Calculated properties

polar orthorhombic ZrO₂, substitutional boron on the oxygen site, substitutional site 4a, first coordination shell 4 × Zr and 3 × O, average site-to-neighbour distance 2.35 Å | DFT-HSE06 (remark: this charge state isn't settled) | minimum B–O interatomic distance in charge state +3: 1.46 Å | B dopant offset from the lattice site at q = +3: 1.51 Å | minimum B–O interatomic distance in charge state +1: 1.50 Å | B dopant offset from the lattice site at q = +1: 1.10 Å | minimum B–Zr interatomic distance in charge state -3: 2.12 Å | B dopant offset from the lattice site at q = -3: 0.11 Å